| formula | space group | case | method | remark | result |
|---|---|---|---|---|---|
| monoclinic HfO2 | P21/c | Ta on Hf's site next to interstitial H, charge -1, spin 1/2, about C1 symmetry, nucleus: O with 3 Hf at 2.08 to 2.24 Å, 1 H at 2.16 Å and 1 Ta at 2.17 Å, 2.17 Å from the atom with the most spin | r2SCAN on HSE06 geometries | - | oxygen-17 quadrupole coupling constant (QCC) -1.40 MHz; site spin magnetisation (Voronoi-cell integration) 0.032 electrons |
| monoclinic ZrO2 | P21/c | titanium-vacancy pair (Ti_Zr–v_O), charge +1, spin 1/2, on the O site with 3 Zr at a mean 2.09 Å, about C1 symmetry, nucleus: O with 2 Zr at 2.00 to 2.12 Å and 1 Ti at 2.11 Å, 2.11 Å from the atom with the most spin | HSE06 | the sign means little, as η is near 1 | oxygen-17 quadrupole coupling constant (QCC) 1.82 MHz; electric field gradient asymmetry parameter 0.96 |
| zircon-type HfSiO4 | - | phosphorus-titanium pair (P_Si–Ti_Hf), charge -2, spin 1/2, about C1 symmetry, nucleus: O with 1 Si at 1.62 Å, 1 Ti at 2.05 Å and 1 Hf at 2.21 Å, 2.05 Å from the atom with the most spin | DD-PBE0 on HSE06 geometries | the sign means little, as η is near 1 | oxygen-17 quadrupole coupling constant (QCC) 2.56 MHz |
| alpha-Al2O3 | - | germanium-magnesium pair (Ge_Al–Mg_Al), charge +1, spin 1/2, about C1 symmetry, nucleus: O with 4 Al at 1.86 to 1.97 Å, 2.45 Å from the atom with the most spin | r2SCAN on HSE06 geometries | HSE06, which gave the structure, may spread the hole too far | oxygen-17 quadrupole coupling constant (QCC) 2.43 MHz; site spin magnetisation (Voronoi-cell integration) 0.085 electrons |
| rutile TiO2 | - | aluminum-fluorine pair (Al_Ti–F_O), charge +1, spin 1/2, about C1 symmetry, nucleus: O with 2 Ti at 1.87 to 2.03 Å and 1 Al at 1.93 Å, 2.66 Å from the atom with the most spin | r2SCAN on HSE06 geometries | - | oxygen-17 quadrupole coupling constant (QCC) -1.75 MHz; site spin magnetisation (Voronoi-cell integration) 0.039 electrons |